DFT results

We ran HSE06 + spin-orbit coupling on p-type conduction in LaScMoO₆ [P312] and found that its peak τ-scaled power factor σS²/τ at 300 K is 17 ×10¹⁰ W/(m K² s), its peak τ-scaled power factor σS²/τ at 600 K is 26 ×10¹⁰ W/(m K² s) and its peak τ-scaled power factor σS²/τ at 900 K is 31 ×10¹⁰ W/(m K² s).
We ran HSE06 + spin-orbit coupling on electrons as charge carriers in Ba₆Mg₇F₂₆ [Immm] and found that its peak τ-scaled power factor σS²/τ at 300 K is 2.9 ×10¹⁰ W/(m K² s), its peak τ-scaled power factor σS²/τ at 600 K is 8.0 ×10¹⁰ W/(m K² s) and its peak τ-scaled power factor σS²/τ at 900 K is 14 ×10¹⁰ W/(m K² s).
We ran HSE06 + spin-orbit coupling on electrons in Zn2SnS4 [I-42m] and found that its peak τ-scaled power factor σS²/τ at 300 K is 2.4 ×10¹⁰ W/(m K² s), its peak τ-scaled power factor σS²/τ at 600 K is 9.7 ×10¹⁰ W/(m K² s) and its peak τ-scaled power factor σS²/τ at 900 K is 20 ×10¹⁰ W/(m K² s).
We ran HSE06 + spin-orbit coupling on electrons as charge carriers in TlC₃H₂Se [P1̄] and found that its (PF/τ)_max (300 K, abs(S) ≥ 100 μV/K) is 6.7 ×10¹⁰ W/(m K² s).
When p-type conduction in CuGaGeS₄ [I4̄] is calculated with HSE06 + spin-orbit coupling, the peak τ-scaled power factor σS²/τ at 300 K is 29 ×10¹⁰ W/(m K² s), the peak τ-scaled power factor σS²/τ at 600 K is 64 ×10¹⁰ W/(m K² s) and the peak τ-scaled power factor σS²/τ at 900 K is 81 ×10¹⁰ W/(m K² s).
We ran r²SCAN + spin-orbit coupling on p-type conduction in Ba(IO₃)₂ (barium iodate) [C2/c] and found that its peak τ-scaled power factor σS²/τ at 300 K is 13 ×10¹⁰ W/(m K² s), its peak τ-scaled power factor σS²/τ at 600 K is 23 ×10¹⁰ W/(m K² s) and its peak τ-scaled power factor σS²/τ at 900 K is 24 ×10¹⁰ W/(m K² s).
We ran r²SCAN + spin-orbit coupling on p-type conduction in zinc blende Ge₀.₅Si₀.₅ (remark: The undoped crystal's own electrons and holes change the coefficient by 10 μV/K or more up to 10¹⁹ per cm³ at 900 K, and the second set's often at heavier doping and lower temperature too. Those values hang on the gap, and on giving electrons and holes the same relaxation time. r2SCAN usually makes a gap too narrow. HSE06 gives these bands a gap of 1.04 eV) and found that its peak τ-scaled power factor σS²/τ at 300 K is 9.8 ×10¹⁰ W/(m K² s), its peak τ-scaled power factor σS²/τ at 600 K is 33 ×10¹⁰ W/(m K² s) and its peak τ-scaled power factor σS²/τ at 900 K is 64 ×10¹⁰ W/(m K² s).
When p-type conduction in AgInZrS₄ [Imma] is calculated with HSE06 + spin-orbit coupling, the peak τ-scaled power factor σS²/τ at 300 K is 26 ×10¹⁰ W/(m K² s), the peak τ-scaled power factor σS²/τ at 600 K is 49 ×10¹⁰ W/(m K² s) and the peak τ-scaled power factor σS²/τ at 900 K is 62 ×10¹⁰ W/(m K² s).
We ran r²SCAN + spin-orbit coupling on electrons as charge carriers in Sr₂Al₂O₅ [Ima2] and found that its peak τ-scaled power factor σS²/τ at 300 K is 2.8 ×10¹⁰ W/(m K² s), its peak τ-scaled power factor σS²/τ at 600 K is 7.5 ×10¹⁰ W/(m K² s) and its peak τ-scaled power factor σS²/τ at 900 K is 13 ×10¹⁰ W/(m K² s).
We ran HSE06 + spin-orbit coupling on electrons as charge carriers in Ag₂HgSnS₄ [Pmn2₁] and found that its peak τ-scaled power factor σS²/τ at 300 K is 1.5 ×10¹⁰ W/(m K² s), its peak τ-scaled power factor σS²/τ at 600 K is 4.0 ×10¹⁰ W/(m K² s) and its peak τ-scaled power factor σS²/τ at 900 K is 7.2 ×10¹⁰ W/(m K² s).
We ran HSE06 hybrid DFT on holes in ErBi2O4I [P4/mmm] and found that its peak τ-scaled power factor σS²/τ at 300 K is 17 ×10¹⁰ W/(m K² s), its peak τ-scaled power factor σS²/τ at 600 K is 34 ×10¹⁰ W/(m K² s) and its peak τ-scaled power factor σS²/τ at 900 K is 55 ×10¹⁰ W/(m K² s).
We ran HSE06 + spin-orbit coupling on electrons as charge carriers in laurionite-type lead hydroxide iodide and found that its peak τ-scaled power factor σS²/τ at 300 K is 17 ×10¹⁰ W/(m K² s), its peak τ-scaled power factor σS²/τ at 600 K is 33 ×10¹⁰ W/(m K² s) and its peak τ-scaled power factor σS²/τ at 900 K is 39 ×10¹⁰ W/(m K² s).